Calculated properties

Crystal  Space group  System  Functional  Remark  Result
K2LiBO3  P1  N_O center (site 3 of 3), substitution level 1/18  DFT-HSE06  -  calculated largest spacing between adjacent energy levels near the Fermi level 3.101 eV; calculated energy gap between occupied and unoccupied states 3.101 eV; total spin magnetic moment of the cell 1 μ_B; largest single-site spin moment (m_max) 0.479 μ_B
B2 CoFe  Pm-3m  Ir substituting for Co, 1 in 16  r2SCAN+rVV10  doubtful: it includes the strain energy of another functional's geometry  substitutional energy 0.24 eV
ordered In0.25Ga0.75N  Pmm2  C_N center (next to 2 Ga and 2 In), substitution level 1/16  DFT-r2SCAN  -  unit-cell parameter a 3.235 Å; unit cell dimension b 6.593 Å; c-axis lattice parameter 4.652 Å; average of the 4 shortest interatomic distances from the doping site 2.077 Å; relative variation of the volume per atom 0.609 %
ordered CdS0.5Se0.5  R3m  neutral H_i center, supercell size: 48 atoms, reference: pure elements  SevenNet-l3i5 (machine-learned potential)  -  formation enthalpy 0.71 eV